crystal	space group	case	method	deformation potential E_def of the valence band [eV]
LiGa6Si	Cmce	temperature: 900, bands: hse06, carriers: holes, doping: 19	strained cells' levels (r²SCAN, without spin-orbit coupling)	2.1